DFT results

Formula	Space group	System	Functional	Remark	Result
GaIn2LuO6	P-6m2	-	DFT-PBEsol	-	B0 164 GPa
SnTaBa2O6	P4/mmm	-	DFT-r2SCAN	-	lattice parameter a 4.153 Å; lattice parameter c 8.418 Å; density 7.668 g/cm^3; mean nearest-neighbor separation 2.212 Å; d_min(Sn–first shell) 2.076 Å; longest Sn–neighbour distance in the first coordination sphere 2.252 Å
NbNaRb2O4	I-42m	-	DFT-PBEsol	-	elastic constant C33 81.35 GPa; elastic constant C44 1.13 GPa; ν_VRH 0.425
ordered Hf0.5Ti0.5SiO4	C222	under uniaxial strain of -0.75% in the [010] direction	DFT-PBEsol	-	calculated lowest direct band-gap energy E_dir 2.507 eV
Al2BSb3	I-4m2	-	DFT-r2SCAN	-	elastic Debye temperature θD 326.9 K
BaBi2O4	C2/m	-	rVV10	without LO-TO splitting	highest optical phonon frequency at Γ 614 cm^-1
In2AgNi3Au2	C222	-	DFT-HSE06	-	electronic density of states near the Fermi level (within about 0.2 eV) 0.352 states/eV per atom
Be2AuGaSe4	I-42m	-	DFT-HSE06	-	density 6.055 g/cm^3; mean nearest-neighbor separation 2.326 Å; lattice parameter a 5.476 Å; lattice parameter c 10.99 Å; mean bond length between the Au site and its 4 nearest neighbours 2.558 Å